## As2GeO5 (Cmc2_1)
GGA-PBEsol results
mean electron mass: 0.76 m_e

## YIn2Sc2N5 (R-3m)
revTPSS results
mean electron mass: 0.35 m_e

## Na2RbSbO4 (I-42m), +3% biaxial strain parallel to (001)
HSE06 results
calculated smallest direct gap: 4.342 eV

## ordered Mo0.25W0.75N2 (P-6m2)
r²SCAN results
hole mass (harmonic mean over directions): 0.435 m_e
highest zone-centre vibration of the computed cell: 1085 cm⁻¹
energy of mixing from MoN2 and WN2 in the P-6m2 structure: -1.354 meV/atom

## AlBN2 (Pmc2_1), -0.5% biaxial strain parallel to (001)
r²SCAN results
lattice constant a: 2.811 Å
lattice constant b: 4.978 Å
lattice constant c: 4.566 Å
density: 3.421 g/cm³
mean distance to the nearest neighbour: 1.655 Å
shortest distance from B to its first shell of neighbours: 1.556 Å

## NiTaGe2 (P4/mmm)
PBEsol+DMFT results
largest lasting moment of a d shell in the paramagnet: 0.104 μB
largest instantaneous moment of a d shell: 0.970 μB
mass enhancement of the quasiparticles: 1.079

## GaPtMg2Sr (I4mm)
PET-OMAD-S (machine-learned potential) results
elastic constant C44: 24.04 GPa
Poisson's ratio (Hill average): 0.327
longitudinal speed of sound in a polycrystal: 3.650 km/s
transverse speed of sound in a polycrystal: 1.852 km/s
elastic Debye temperature: 219.1 K

## ZnSr2 (I4/mmm)
HSE06 results
lowest optical phonon at the zone centre (negative if imaginary): 69.84 cm⁻¹

## AlGa4N4As (I-4m2), at 20 gigapascals
LDA results
density of states within about 0.2 eV of the Fermi level: 0.078 states/eV per atom

## CsLi5Bi2 (P3m1)
r²SCAN results
energy of formation: -0.6 eV/atom

## MoYN3 (Ama2), -0.75% biaxial strain parallel to (010)
r²SCAN results
lattice constant a: 3.713 Å
lattice constant b: 14.56 Å
lattice constant c: 5.365 Å
density: 5.196 g/cm³
mean distance to the nearest neighbour: 1.940 Å
shortest distance from N to its first shell of neighbours: 1.774 Å

## 4H-Ag (P63/mmc), -2% biaxial strain in the (0001) plane
PET-OMAD-S (machine-learned potential) results
remark: without LO-TO splitting
top optical phonon: 175 cm-1